Computed values

Calculations on orthorhombic Na3Sb (space group Pmm2, orthorhombic) (uniaxially strained by +2.4% along [010]) with r²SCAN yield a largest Na–ligand distance in the first coordination shell of 3.693 Å and an average Poisson strain of -0.590 %.